Simulation summary

[r2SCAN+U] LiFeV2O7 (Cc): largest altermagnetic splitting = 0.16 eV, mean altermagnetic splitting = 0.032 eV, lead of the best altermagnetic order over the best other = 0.4 meV per magnetic atom
[r2SCAN+rVV10] In2RuMoSe6 (P-1): formation energy = -0.53 eV per atom
[HSE06 hybrid DFT] Sr2Ag2O3 (Fdd2): net magnetic moment = 0.00 μB per atom
[r2SCAN meta-GGA] SrGePN3 (C2): calculated band gap = 2.50 eV
[r2SCAN+rVV10] Mg2WSe4 (P2): density = 5.35 g/cm³, energy above competing phases = 88 meV/atom, cohesive energy = 4.28 eV/atom
[r2SCAN+U] BaCuFeF6 (Pnma): volume = 13.8 Å³ per atom
[r2SCAN meta-GGA] PdAgGa2 (P21/m): density = 8.86 g/cm³, energy above competing phases = 51 meV/atom, cohesive energy = 3.46 eV/atom, states at Fermi level = 0.25 per eV per atom
[r2SCAN meta-GGA] Ir6Ge (R-3): density = 20.34 g/cm³, energy above competing phases = 159 meV/atom, cohesive energy = 6.60 eV/atom, states at Fermi level = 0.89 per eV per atom
[r2SCAN meta-GGA] U2NiIr3 (P63/mmc): volume = 17.0 Å³ per atom
[r2SCAN meta-GGA] Mn3SnB (310) (Pm-3m): surface energy = 1.48 J/m²
[r2SCAN meta-GGA] Fe3Si (Pm-3n), (321) surface: surface energy = 2.25 J/m²
[r2SCAN meta-GGA] InGa2Ge3 (Imm2): formation energy = 0.10 eV per atom